Computed values

Calculations on a substitutional Ta impurity at the Nb site (site 2 of 5) in Nb$_{14}$MoIn [P4/mmm, no. 123] (substituted fraction x = 1/28) with r2SCAN meta-GGA yield a substitution energy of 0.04 eV.

Calculations on Ba substituting for Cs in Cs2TaBr2I4 [C2/m] (1 in 8) with r2SCAN meta-GGA yield a substitution energy of -0.74 eV.

With SevenNet-0 (machine-learned potential), we obtain for a substitutional As impurity at the Cd site in Ag$_2$CdSiS$_4$ [Pmn2$_1$, no. 31] (substituted fraction x = 1/4) a substitution energy of 1.69 eV.

Calculations on a substitutional Sb impurity at the Se site (next to 2 Cd and 2 Mg) in MgCd$_2$SeTe$_2$ [P1, no. 1] (substituted fraction x = 1/6) with HSE06 hybrid DFT (remark: doubtful: it includes the strain energy of another functional's geometry) yield a substitution energy of 2.60 eV.